Computed values

- BeB12H10 (C2/c): hybrid DFT (HSE06) calculated smallest valence-to-conduction band separation at the same k-point 5.53 eV
- CsSc6Zr3Te12 (P-62m): r²SCAN+rVV10 G 14 GPa, modulus of elasticity 36 GPa
- HgZn6O7 (R3): hybrid DFT (HSE06) net magnetization 0.00 μB per atom
- Pd13Tl3 (Amm2): DFT (r2SCAN) calculated bandgap energy 0.00 eV
- CuBe2InTe4 (I-4), Sb-for-Te substitution (Sb_Te): the study of a defect (r²SCAN+rVV10, against HSE06's band edges, with one trapped carrier's self-interaction removed) E_f(defect) at EF = (EV + EC)/2 for the most favorable chemical potentials 0.79 eV
- Hf3SiC2 (P6_3/mmc): DFT (r2SCAN) G 136 GPa, modulus of elasticity 329 GPa
- V3Cr3C (Fd-3m): DFT (r2SCAN) net magnetization 0.00 μB per atom
- Y2(CN2)3 (R-3c): hybrid DFT (HSE06) calculated smallest valence-to-conduction band separation at the same k-point 5.34 eV, calculated band gap in the presence of spin-orbit coupling 5.25 eV, mass per unit volume 2.77 g/cm^3, energy relative to competing phases -177 meV per atom
- Hg2HfBr6 (P-1): r²SCAN+rVV10 atomic volume 30.3 Å³ per atom
- Cu2NiIn (Cmcm): DFT (r2SCAN) net magnetization 0.00 μB per atom
- Co2Ni5Si (P4/mmm), elements: metals: DFT (r2SCAN) formation energy E_f of the most favorable swap defect between two different elements 0.15 eV
- Ca2NiCu2(010) (Cmcm): RPBE ΔE_N (RPBE) -0.57 eV